amorphous InGaZnO4 of low density (4.75 g/cm³), O atom (bonded to 2 Ga and 1 Zn at 1.82 to 1.94 Å) (the higher in coupling of 2 such), defect-free, quenched sample 6 by HSE06 on r2SCAN geometries (remark: such values missed their lab check; a learned potential made the glass) -> ¹⁷O C_Q 6.21 MHz